DFT results

According to revPBE, Mg3Se2Te (#156) (+1.5% biaxial strain parallel to (0001), zero out-of-plane strain) has a calculated band-gap energy of 1.8 eV. According to PBE+U, ordered Sr0.5Ca0.5Fe2O4 (#44) has a largest atomic spin magnetic moment of 4.120 Bohr magnetons.